free pair of neutral aluminum and niobium atoms, Φ = V/V_C, with V_C the bare-nucleus Coulomb repulsion, lowest electronic state found by scalar-relativistic r²SCAN (remark: not checked against measurements) => screening function at an interatomic distance of 1.8 Å 0.000608, screening function at an interatomic distance of 2 Å 2.48e-05, screening function at an interatomic distance of 2.2 Å -0.000411, screening function at an interatomic distance of 2.4 Å -0.000647
an isolated pair of neutral Ta atoms, lowest electronic state found, the interaction energy over the bare nuclei's repulsion by scalar-relativistic r²SCAN (remark: not checked against measurements) => screening function at an interatomic distance of 0.4 Å 0.0527, screening function at an interatomic distance of 0.45 Å 0.0413, screening function at an interatomic distance of 0.5 Å 0.0323, screening function at an interatomic distance of 0.6 Å 0.0197, screening function at an interatomic distance of 0.7 Å 0.0123, screening function at an interatomic distance of 0.8 Å 0.00786
an isolated pair of neutral Cl and K atoms, lowest electronic state found, the interaction energy over the bare nuclei's repulsion by scalar-relativistic r²SCAN (remark: not checked against measurements) => screening function at an interatomic distance of 1 Å 0.0186, screening function at an interatomic distance of 1.1 Å 0.0135, screening function at an interatomic distance of 1.2 Å 0.0101, screening function at an interatomic distance of 1.3 Å 0.00775, screening function at an interatomic distance of 1.4 Å 0.00594, screening function at an interatomic distance of 1.5 Å 0.00432
free pair of neutral vanadium and nickel atoms, Φ = V/V_C, with V_C the bare-nucleus Coulomb repulsion, lowest electronic state found by scalar-relativistic r²SCAN (remark: not checked against measurements; r2SCAN's free V atom has a configuration that isn't the lowest in CCSD(T)) => screening function at an interatomic distance of 0.8 Å 0.0152, screening function at an interatomic distance of 0.9 Å 0.0101, screening function at an interatomic distance of 1 Å 0.00655, screening function at an interatomic distance of 1.1 Å 0.00413, screening function at an interatomic distance of 1.2 Å 0.00251, screening function at an interatomic distance of 1.3 Å 0.00145
free pair of neutral vanadium and platinum atoms, Φ = V/V_C, with V_C the bare-nucleus Coulomb repulsion, lowest electronic state found by scalar-relativistic r²SCAN (remark: not checked against measurements; r2SCAN's free V atom has a configuration that isn't the lowest in CCSD(T); lacks spin-orbit coupling, which matters here) => screening function at an interatomic distance of 1.6 Å 0.000161, screening function at an interatomic distance of 1.8 Å -0.000160, screening function at an interatomic distance of 2 Å -0.000298
free pair of neutral neon and antimony atoms, Φ = V/V_C, with V_C the bare-nucleus Coulomb repulsion, lowest electronic state found by scalar-relativistic r²SCAN (remark: not checked against measurements) => screening function at an interatomic distance of 0.5 Å 0.0681, screening function at an interatomic distance of 0.6 Å 0.0465, screening function at an interatomic distance of 0.7 Å 0.0331, screening function at an interatomic distance of 0.8 Å 0.0243, screening function at an interatomic distance of 0.9 Å 0.0176, screening function at an interatomic distance of 1 Å 0.0123
free pair of neutral bromine and tin atoms, Φ = V/V_C, with V_C the bare-nucleus Coulomb repulsion, lowest electronic state found by scalar-relativistic r²SCAN (remark: not checked against measurements) => screening function at an interatomic distance of 1.3 Å 0.00297, screening function at an interatomic distance of 1.4 Å 0.00211, screening function at an interatomic distance of 1.5 Å 0.00146, screening function at an interatomic distance of 1.6 Å 0.000966, screening function at an interatomic distance of 1.8 Å 0.000310, screening function at an interatomic distance of 2 Å -5.42e-05
free pair of neutral antimony and lanthanum atoms, Φ = V/V_C, with V_C the bare-nucleus Coulomb repulsion, lowest electronic state found by scalar-relativistic r²SCAN (remark: not checked against measurements; r2SCAN's free La atom has a configuration that isn't the lowest in CCSD(T)) => screening function at an interatomic distance of 1.2 Å 0.00417, screening function at an interatomic distance of 1.3 Å 0.00315, screening function at an interatomic distance of 1.4 Å 0.00238, screening function at an interatomic distance of 1.5 Å 0.00177, screening function at an interatomic distance of 1.6 Å 0.00130, screening function at an interatomic distance of 1.8 Å 0.000659
free pair of neutral beryllium and neon atoms, Φ = V/V_C, with V_C the bare-nucleus Coulomb repulsion, lowest electronic state found by scalar-relativistic r²SCAN (remark: not checked against measurements) => screening function at an interatomic distance of 0.6 Å 0.0853, screening function at an interatomic distance of 0.7 Å 0.0562, screening function at an interatomic distance of 0.8 Å 0.0366, screening function at an interatomic distance of 0.9 Å 0.0239, screening function at an interatomic distance of 1 Å 0.0159, screening function at an interatomic distance of 1.1 Å 0.0109
free pair of neutral tungsten and rhenium atoms, Φ = V/V_C, with V_C the bare-nucleus Coulomb repulsion, lowest electronic state found by scalar-relativistic r²SCAN (remark: not checked against measurements) => screening function at an interatomic distance of 1 Å 0.00337
free pair of neutral cobalt and tellurium atoms, Φ = V/V_C, with V_C the bare-nucleus Coulomb repulsion, lowest electronic state found by scalar-relativistic r²SCAN (remark: not checked against measurements) => screening function at an interatomic distance of 0.7 Å 0.0227, screening function at an interatomic distance of 0.8 Å 0.0159, screening function at an interatomic distance of 0.9 Å 0.0113
an isolated pair of neutral Br and Ag atoms, lowest electronic state found, the interaction energy over the bare nuclei's repulsion by scalar-relativistic r²SCAN (remark: not checked against measurements) => screening function at an interatomic distance of 0.7 Å 0.0236, screening function at an interatomic distance of 0.8 Å 0.0166, screening function at an interatomic distance of 0.9 Å 0.0114, screening function at an interatomic distance of 1 Å 0.00773, screening function at an interatomic distance of 1.1 Å 0.00525, screening function at an interatomic distance of 1.2 Å 0.00358
free pair of neutral magnesium and xenon atoms, Φ = V/V_C, with V_C the bare-nucleus Coulomb repulsion, lowest electronic state found by scalar-relativistic r²SCAN (remark: not checked against measurements) => screening function at an interatomic distance of 0.5 Å 0.0661, screening function at an interatomic distance of 0.6 Å 0.0473, screening function at an interatomic distance of 0.7 Å 0.0343, screening function at an interatomic distance of 0.8 Å 0.0244, screening function at an interatomic distance of 0.9 Å 0.0176, screening function at an interatomic distance of 1 Å 0.0130
free pair of neutral boron and platinum atoms, Φ = V/V_C, with V_C the bare-nucleus Coulomb repulsion, lowest electronic state found by scalar-relativistic r²SCAN (remark: not checked against measurements; lacks spin-orbit coupling, which matters here) => screening function at an interatomic distance of 0.8 Å 0.0166, screening function at an interatomic distance of 0.9 Å 0.0106, screening function at an interatomic distance of 1 Å 0.00648, screening function at an interatomic distance of 1.1 Å 0.00369, screening function at an interatomic distance of 1.2 Å 0.00176, screening function at an interatomic distance of 1.3 Å 0.000404
free pair of neutral magnesium and titanium atoms, Φ = V/V_C, with V_C the bare-nucleus Coulomb repulsion, lowest electronic state found by scalar-relativistic r²SCAN (remark: not checked against measurements; r2SCAN's free Ti atom has a configuration that isn't the lowest in CCSD(T)) => screening function at an interatomic distance of 2.4 Å -3.47e-05, screening function at an interatomic distance of 2.6 Å -0.000277
an isolated pair of neutral N and Os atoms, lowest electronic state found, the interaction energy over the bare nuclei's repulsion by scalar-relativistic r²SCAN (remark: not checked against measurements; lacks spin-orbit coupling, which matters here) => screening function at an interatomic distance of 0.8 Å 0.0139, screening function at an interatomic distance of 0.9 Å 0.00853, screening function at an interatomic distance of 1 Å 0.00502, screening function at an interatomic distance of 1.1 Å 0.00267, screening function at an interatomic distance of 1.2 Å 0.00109, screening function at an interatomic distance of 1.3 Å 1.67e-05
free pair of neutral argon and bromine atoms, Φ = V/V_C, with V_C the bare-nucleus Coulomb repulsion, lowest electronic state found by scalar-relativistic r²SCAN (remark: not checked against measurements) => screening function at an interatomic distance of 3 Å 3.96e-07
free pair of neutral cobalt and rubidium atoms, Φ = V/V_C, with V_C the bare-nucleus Coulomb repulsion, lowest electronic state found by scalar-relativistic r²SCAN (remark: not checked against measurements) => screening function at an interatomic distance of 0.25 Å 0.177, screening function at an interatomic distance of 0.3 Å 0.141, screening function at an interatomic distance of 0.35 Å 0.109, screening function at an interatomic distance of 0.4 Å 0.0856, screening function at an interatomic distance of 0.45 Å 0.0691, screening function at an interatomic distance of 0.5 Å 0.0562
free pair of neutral gallium and tin atoms, Φ = V/V_C, with V_C the bare-nucleus Coulomb repulsion, lowest electronic state found by scalar-relativistic r²SCAN (remark: not checked against measurements) => screening function at an interatomic distance of 0.3 Å 0.127, screening function at an interatomic distance of 0.35 Å 0.0998, screening function at an interatomic distance of 0.4 Å 0.0803, screening function at an interatomic distance of 0.45 Å 0.0643, screening function at an interatomic distance of 0.5 Å 0.0508, screening function at an interatomic distance of 0.6 Å 0.0332
free pair of neutral hydrogen and argon atoms, Φ = V/V_C, with V_C the bare-nucleus Coulomb repulsion, lowest electronic state found by scalar-relativistic r²SCAN (remark: not checked against measurements) => screening function at an interatomic distance of 1.2 Å 0.0164, screening function at an interatomic distance of 1.3 Å 0.0133, screening function at an interatomic distance of 1.4 Å 0.0107, screening function at an interatomic distance of 1.5 Å 0.00852, screening function at an interatomic distance of 1.6 Å 0.00672, screening function at an interatomic distance of 1.8 Å 0.00407
free pair of neutral phosphorus and vanadium atoms, Φ = V/V_C, with V_C the bare-nucleus Coulomb repulsion, lowest electronic state found by scalar-relativistic r²SCAN (remark: not checked against measurements; r2SCAN's free V atom has a configuration that isn't the lowest in CCSD(T)) => screening function at an interatomic distance of 0.8 Å 0.0287, screening function at an interatomic distance of 0.9 Å 0.0196, screening function at an interatomic distance of 1 Å 0.0132, screening function at an interatomic distance of 1.1 Å 0.00899, screening function at an interatomic distance of 1.2 Å 0.00608, screening function at an interatomic distance of 1.3 Å 0.00404
free pair of neutral cobalt and zinc atoms, Φ = V/V_C, with V_C the bare-nucleus Coulomb repulsion, lowest electronic state found by scalar-relativistic r²SCAN (remark: not checked against measurements) => screening function at an interatomic distance of 0.25 Å 0.183, screening function at an interatomic distance of 0.3 Å 0.142, screening function at an interatomic distance of 0.35 Å 0.114, screening function at an interatomic distance of 0.4 Å 0.0886, screening function at an interatomic distance of 0.45 Å 0.0682, screening function at an interatomic distance of 0.5 Å 0.0533
free pair of neutral fluorine and nickel atoms, Φ = V/V_C, with V_C the bare-nucleus Coulomb repulsion, lowest electronic state found by scalar-relativistic r²SCAN (remark: not checked against measurements) => screening function at an interatomic distance of 0.4 Å 0.107, screening function at an interatomic distance of 0.45 Å 0.0832, screening function at an interatomic distance of 0.5 Å 0.0654, screening function at an interatomic distance of 0.6 Å 0.0419, screening function at an interatomic distance of 0.7 Å 0.0279, screening function at an interatomic distance of 0.8 Å 0.0189
free pair of neutral sulfur and antimony atoms, Φ = V/V_C, with V_C the bare-nucleus Coulomb repulsion, lowest electronic state found by scalar-relativistic r²SCAN (remark: not checked against measurements) => screening function at an interatomic distance of 0.6 Å 0.0453, screening function at an interatomic distance of 0.7 Å 0.0317, screening function at an interatomic distance of 0.8 Å 0.0220, screening function at an interatomic distance of 0.9 Å 0.0157, screening function at an interatomic distance of 1 Å 0.0115, screening function at an interatomic distance of 1.1 Å 0.00845
free pair of neutral vanadium and ruthenium atoms, Φ = V/V_C, with V_C the bare-nucleus Coulomb repulsion, lowest electronic state found by scalar-relativistic r²SCAN (remark: not checked against measurements; r2SCAN's free V atom has a configuration that isn't the lowest in CCSD(T)) => screening function at an interatomic distance of 1.5 Å 6.46e-05, screening function at an interatomic distance of 1.6 Å -0.000231, screening function at an interatomic distance of 1.8 Å -0.000462
free pair of neutral argon and arsenic atoms, Φ = V/V_C, with V_C the bare-nucleus Coulomb repulsion, lowest electronic state found by scalar-relativistic r²SCAN (remark: not checked against measurements) => screening function at an interatomic distance of 1.8 Å 0.00109, screening function at an interatomic distance of 2 Å 0.000712, screening function at an interatomic distance of 2.2 Å 0.000554, screening function at an interatomic distance of 2.4 Å 0.000382, screening function at an interatomic distance of 2.6 Å 0.000227, screening function at an interatomic distance of 2.8 Å 0.000131
free pair of neutral sodium and molybdenum atoms, Φ = V/V_C, with V_C the bare-nucleus Coulomb repulsion, lowest electronic state found by scalar-relativistic r²SCAN (remark: not checked against measurements) => screening function at an interatomic distance of 1.8 Å 0.00117, screening function at an interatomic distance of 2 Å 0.000618, screening function at an interatomic distance of 2.2 Å 0.000268, screening function at an interatomic distance of 2.4 Å 3.74e-05, screening function at an interatomic distance of 2.6 Å -0.000114
free pair of neutral titanium and gallium atoms, Φ = V/V_C, with V_C the bare-nucleus Coulomb repulsion, lowest electronic state found by scalar-relativistic r²SCAN (remark: not checked against measurements; r2SCAN's free Ti atom has a configuration that isn't the lowest in CCSD(T)) => screening function at an interatomic distance of 1.5 Å 0.00167, screening function at an interatomic distance of 1.6 Å 0.00114, screening function at an interatomic distance of 1.8 Å 0.000419, screening function at an interatomic distance of 2 Å -4.16e-05, screening function at an interatomic distance of 2.2 Å -0.000292
an isolated pair of neutral P and Cd atoms, lowest electronic state found, the interaction energy over the bare nuclei's repulsion by scalar-relativistic r²SCAN (remark: not checked against measurements) => screening function at an interatomic distance of 1.2 Å 0.00529, screening function at an interatomic distance of 1.3 Å 0.00379, screening function at an interatomic distance of 1.4 Å 0.00271, screening function at an interatomic distance of 1.5 Å 0.00192, screening function at an interatomic distance of 1.6 Å 0.00133, screening function at an interatomic distance of 1.8 Å 0.000570
an isolated pair of neutral Au and Tl atoms, lowest electronic state found, the interaction energy over the bare nuclei's repulsion by scalar-relativistic r²SCAN (remark: not checked against measurements) => screening function at an interatomic distance of 1 Å 0.00425, screening function at an interatomic distance of 1.1 Å 0.00301
isolated neutral In–In diatomic system, Φ = V/V_C, with V_C the bare-nucleus Coulomb repulsion, lowest electronic state found by scalar-relativistic r²SCAN (remark: not checked against measurements) => screening function at an interatomic distance of 0.35 Å 0.0917, screening function at an interatomic distance of 0.4 Å 0.0726, screening function at an interatomic distance of 0.45 Å 0.0593, screening function at an interatomic distance of 0.5 Å 0.0491, screening function at an interatomic distance of 0.6 Å 0.0336, screening function at an interatomic distance of 0.7 Å 0.0226
free pair of neutral nickel and zinc atoms, Φ = V/V_C, with V_C the bare-nucleus Coulomb repulsion, lowest electronic state found by scalar-relativistic r²SCAN (remark: not checked against measurements) => screening function at an interatomic distance of 2 Å -5.79e-05, screening function at an interatomic distance of 2.2 Å -0.000138